Calculated properties

When N2 O1 Zr2 (space group Cc) is calculated with r2SCAN, the enthalpy of formation is -2.38 eV per atom. We ran PBE+U on Co1 Eu1 Ga2 Mn2 (space group P6/mmm) and found that its enthalpy of formation is -0.09 eV per atom. When Pt3In5Al (space group P3m1) is calculated with PBEsol, the enthalpy of formation is -0.51 eV per atom. When O2 Si1 (space group Cmce) is calculated with PBE (remark: doubtful: it includes the strain energy of another functional's geometry), the enthalpy of formation is -2.72 eV per atom. In the lab, O2 Si1 (alpha quartz, P3121) shows a formation enthalpy of -910.94 kJ/mol, or -3.1471 eV/atom. When Co1 F10 Mg2 Sr2 (space group C2/m) is calculated with PBE+U, the enthalpy of formation is -3.66 eV per atom. When In4 N3 P1 (space group P-43m) is calculated with AM05, the enthalpy of formation is 0.03 eV per atom. We ran r2SCAN on W4S3Se5 (space group P3m1) (P3m1 order with 25% unlike pairs) (remark: doubtful: it includes the strain energy of another functional's geometry) and found that its enthalpy of formation is -0.69 eV per atom. We ran rVV10 on BaC8 (space group Fddd) (remark: doubtful: it includes the strain energy of another functional's geometry) and found that its enthalpy of formation is -0.19 eV per atom.